{"formula": "NaBeN", "sg": "R-3m", "xc": "r2SCAN+rVV10", "E_form [eV atom⁻¹]": -0.58}
{"formula": "SiB₂O₅", "sg": "C2, no. 5", "xc": "DFT (PBE)", "E_form [eV atom⁻¹]": -2.52}
{"formula": "elpasolite-type K₂NaGaF₆", "xc": "DFT (r2SCAN)", "E_form [eV atom⁻¹]": -3.09}
{"formula": "La₅Pb₃Br", "sg": "P6₃/mcm, no. 193", "xc": "DFT (PBE)", "E_form [eV atom⁻¹]": -0.86}
{"formula": "(C₄H₄N₂)(CNBr)₂", "sg": "C2/m, no. 12", "xc": "r2SCAN+D4", "E_form [eV atom⁻¹]": 0.23}
{"formula": "β-magnesium hydride", "sg": "Pa-3, no. 205", "xc": "DFT (r2SCAN)", "E_form [eV atom⁻¹]": -0.23, "observed": "MgH2 (P42/mnm): formation enthalpy -74 kJ/mol (298 K)"}
{"formula": "AlH₂(BH₄)", "sg": "Pban, no. 50", "xc": "r2SCAN+D4", "E_form [eV atom⁻¹]": 0.08}
{"formula": "NaCoPt2O6", "sg": "P63/mcm", "xc": "DFT (r2SCAN)", "E_form [eV atom⁻¹]": -1.02}